crystal & symmetry & method & lattice parameter a [Å] & cell length c [Å] & crystal density [g/cc] & mean distance to the closest neighbouring atom [Å] \\
\hline
Mg₄RhNi & #97 & r²SCAN & 6.172 & 5.540 & 4.073 & 2.652 \\